Calculated properties

## CrCuAl(100) surface [No. 129], 8.8 Å thin film
HSE06 results
remark: doubtful: it includes the strain energy of another functional's geometry
surface energy σ: 2.39 J/m2

## LiNbO3-type LiReO3(11-20) surface, 5.1 Å thin film
r2SCAN+rVV10 results
remark: doubtful: it includes the strain energy of another functional's geometry
surface energy σ: 1.48 J/m2

## Ni3Sb2As2 [P21/c], (010) surface, 12.7 Å film
HSE06 results
remark: doubtful: it includes the strain energy of another functional's geometry
surface energy σ: 0.83 J/m2

## Ti2As(001) surface [No. 62], 8.1 Å thin film
HSE06 results
remark: doubtful: it includes the strain energy of another functional's geometry
surface energy σ: 1.85 J/m2

## Pb3SSe2(11-20) surface [No. 164], 4.3 Å thin film
MACE-MPA-0 (machine-learned potential) results
surface energy σ: 0.17 J/m2

## Sr2Pt4Si3(100) surface [No. 119], 6.2 Å thin film
WC results
remark: doubtful: it includes the strain energy of another functional's geometry
surface energy σ: 1.33 J/m2

## CsAlTe2(100) surface [No. 15], 11.1 Å thin film
sX-LDA results
remark: doubtful: it includes the strain energy of another functional's geometry
surface energy σ: 0.18 J/m2

## MnNiN2(110) surface [No. 122], 9.0 Å thin film
PBEsol results
surface energy σ: 1.48 J/m2

## NiAs-type cobaltous sulfide(10-10) surface [No. 194], 11.4 Å thin film
LDA results
remark: doubtful: it includes the strain energy of another functional's geometry
surface energy σ: 0.81 J/m2

## AuPd2InSn2 [P-3m1], (10-10) surface, 4.0 Å film
r²SCAN results
surface energy σ: 0.61 J/m2

## V11Fe [Immm], (001) surface, 12.4 Å film
SevenNet-l3i5 (machine-learned potential) results
surface energy σ: 2.43 J/m2

## Rh5Ni4(001) surface [No. 139], 3.6 Å thin film
r²SCAN results
remark: doubtful
surface energy σ: 2.41 J/m2

## trimagnesium dinitride(10-10) surface [No. 194], 6.0 Å thin film
SevenNet-0 (machine-learned potential) results
surface energy σ: 1.08 J/m2

## Pb2AuI7(100) surface [No. 2], 8.6 Å thin film
r²SCAN results
surface energy σ: 0.10 J/m2

## Ag2CuAl2(10-11) surface [No. 166], 9.9 Å thin film
PET-OMat-S (machine-learned potential) results
surface energy σ: 0.90 J/m2

## Mg2ScSn3(100) surface [No. 65], 6.7 Å thin film
MACE-MPA-0 (machine-learned potential) results
surface energy σ: 0.64 J/m2

## IrRh2CoAl4(11-20) surface [No. 166], 6.2 Å thin film
SevenNet-0 (machine-learned potential) results
surface energy σ: 1.99 J/m2

## Ta2W [I4/mmm], (001) surface, 4.9 Å film
PBEsol results
surface energy σ: 3.00 J/m2

## Mo2CoB2(100) surface [No. 71], 6.3 Å thin film
MACE-MPA-0 (machine-learned potential) results
surface energy σ: 3.68 J/m2

## Nb5Te(010) surface [No. 65], 13.7 Å thin film
r²SCAN results
surface energy σ: 2.88 J/m2

## MgZnGa(010) surface [No. 12], 8.5 Å thin film
HSE06 results
remark: doubtful: it includes the strain energy of another functional's geometry
surface energy σ: 0.81 J/m2

## NiGe4(101) surface [No. 125], 7.6 Å thin film
r²SCAN results
remark: doubtful
surface energy σ: 0.53 J/m2

## Y2Sc4Sn3O2 [I4/mmm], (101) surface, 4.3 Å film
HISS results
remark: doubtful: it includes the strain energy of another functional's geometry
surface energy σ: 1.18 J/m2

## Mo2RhNi(110) surface [No. 47], 11.0 Å thin film
LDA results
remark: doubtful: it includes the strain energy of another functional's geometry
surface energy σ: 2.81 J/m2